First-principles data

[MACE-MPA-0 (machine-learned potential)] cotunnite-type ZrO2: energy relative to the fluorite structure = 20.77 meV/atom